RPBE//r2SCAN+rVV10 gives the etch step (*Si)2SiBr2 + Br(g) → (*Si)SiBr3 + *Si• (Br• breaking the Si-Si back bond; once the site has reacted with 1 HBr) on Si(111) terminated with one H per outermost Si atom (1.15 nm² cell) (remark: r2SCAN+rVV10 missed its lab check on barriers; its electronic state is in doubt; semilocal DFT tends to lower or remove radicals' barriers; the path was followed in a higher electronic state; the saddle covers only a later part of the step; the saddle covers only part of the step) a reverse activation barrier, E_a,rev of 0.38 eV.